Formula & Space group & Case & Theory & Remark & Result & expt. \\
\hline
AgAuCa6 & I4/mmm & neutral interstitial H (H_{i}), 32-atom cell, from the pure elements & HSE & doubtful: it includes the strain energy of another functional's geometry & formation energy -0.68 eV & - \\
ordered PdSe0.75S1.25 & P3m1 & - & LDA & - & density of states within about 0.4 eV of the Fermi level 0.368 states/eV per atom & - \\
Sc2CrC2 & C2/m & Lu substituting for Sc (4-fold site), 1 in 12 & OFR2 & - & density of states within about 0.4 eV of the Fermi level 0.592 states/eV per atom & - \\
ordered Fe3Si0.75Ge0.25 & Pm-3m & - & MS2 & doubtful: the cells may be in different spin or electronic states, so their differences needn't come from the stated change & density of states within about 0.4 eV of the Fermi level 0.772 states/eV per atom; spin polarisation near the Fermi level 58.48 %; energy of mixing from Fe3Ge and Fe3Si in the Fm-3m structure 2.033 meV/atom & - \\
BiInPt5 & P4/mmm & substitutional Sb on the Bi site (Sb_{Bi}), 1 in 4 & MS-B86bl & doubtful: it includes the strain energy of another functional's geometry & substitution energy -1.01 eV & - \\
RuFe5Ti3Si3 & Imm2 & - & HISS+SOC & - & volume 11.4 Å³/atom & - \\
(010) α-osmium tetraphosphide surface & P21/c & 14.0 Å film & HSE & - & theoretical smallest direct gap 1.168 eV & bulk OsP4 (h, triclinic, P-1): band gap = 0.6 eV (powder, 450 to 500 K, thermal gap, twice the resistivity activation energy, resistivity vs temperature) \\
In3RhCa3Ge2 & - & thin film exposing the (10-10) face, about 13 Å thick (on the ordered crystal's own axes), with Y for the outermost Ca & GGA-PBEsol & - & density of states within about 0.2 eV of the Fermi level 0.607 states/eV per atom & - \\
(001) Ir4LaGe6 surface & I-42m & 13.4 Å film & r²SCAN & - & surface energy 1.23 J/m2 & - \\
RbLiTe & P4/nmm & neutral Te vacancy, 48-atom cell, from the pure elements & r2SCAN+D3(BJ) & - & formation energy 4.71 eV & - \\
Rh2BaF12 & P-1 & - & PET-OMat-S+D3(BJ) (machine-learned potential) & - & volume 14.6 Å³/atom & - \\
Al2CuAgTi2 & Amm2 & neutral Ag vacancy defect (Vac_{Ag}) (12-fold site), 36-atom cell & HSE & - & density of states within about 0.4 eV of the Fermi level 0.377 states/eV per atom; spin polarisation near the Fermi level -2.03 %; net spin moment of the cell 18.49 μB; largest spin moment on one atom 1.457 μB & - \\